Simulation summary

| compound | space group | functional | absorption cross section per unit volume of a small sphere in water from 400 to 700 nm [μm²/μm³] | absorption cross section per unit volume of a small sphere in water from 700 to 1350 nm [μm²/μm³] |
|---|---|---|---|---|
| Sr3Pt7Al2 | R-3m | r²SCAN | 20 | 4.7 |